Compound	Space group	Case	Method	Remark	Result
GaIn2O6Sc	R3	-	r2SCAN meta-GGA	-	G-modulus 80 GPa; modulus of elasticity 211 GPa
RhTa6Te	Cmcm	-	DFT (PBEsol)	-	bulk modulus B0 164 GPa
Bi4NiPd6Te4	P3m1	-	r2SCAN meta-GGA	-	E_form -0.29 eV/atom
Cr7O12Rb3	C2/m	-	r2SCAN meta-GGA	the magnetic order is undecided	magnetic moment 0.00 Bohr magnetons per atom
Nb3O6Y	P6_322	interstitial helium atom (He_{i})	r2SCAN meta-GGA	-	total magnetic moment of the cell with one extra He atom relative to the pristine cell 0.00 μB
AuCsS2Te	C2/m	-	r²SCAN+rVV10	-	ρ 5.60 g/cm3; energy above the lowest-energy combination of other phases 18 meV per atom; cohesive energy per atom 3.22 eV/atom
HfO4Th	P2/c	-	r2SCAN meta-GGA	-	E_form -3.95 eV/atom
AlPtTa	F-43m	elements: metals	r2SCAN meta-GGA	-	lowest antisite pair formation energy 3.24 eV
Ge4H3La3Mg2Sc2Sr	P4/nmm	-	r2SCAN meta-GGA	-	weighted surface energy of the Wulff shape 0.72 J/m2; percentage area of the main crystallographic form in the equilibrium habit 59 %; Wulff shape flatness 2.88; elongation ratio of the Wulff shape 1; equilibrium morphology sphericity 0.75; E_f of a 5 nm nanoparticle -0.630 eV/atom
Cu3O12Ta4	Im-3	-	r2SCAN meta-GGA	the magnetic order is undecided	largest atomic magnetic moment 0.28 μB; saturation magnetisation μ_0M_s 0.05 T; abs((N_↑ − N_↓)/(N_↑ + N_↓)) at EF 100 %; energy gain of the FM state over the most stable alternative spin configuration 1 meV per magnetic atom
CdF5Pm	P-1	interstitial hydrogen atom (H_{i})	the study of a defect in HSE06 (with r²SCAN+rVV10's lattice and size correction)	4f levels left out	depth of the hydrogen interstitial donor level below the conduction band edge, from HSE06 0.78 eV; defect acceptor ionization energy EA − EV calculated with HSE06 5.37 eV; min(ET − EV, EC − ET) for the deepest defect level in HSE06 0.78 eV; E_f(H_i⁺, EF = E_VBM) from HSE06 referenced to H2(g) -3.24 eV
AlMg2Pd2(001)	I4/mmm	-	learned potential, on a structure that it relaxed and DFT didn't	-	MLIP adsorption energy of H (MLIP-relaxed structure, no DFT relaxation) -0.05 eV; CO adsorption energy from a machine learning potential (structure relaxed with that potential, not DFT) -0.37 eV; adsorption energy difference (H minus CO) from a machine-learning interatomic potential at its own optimized geometry without DFT reoptimization 0.32 eV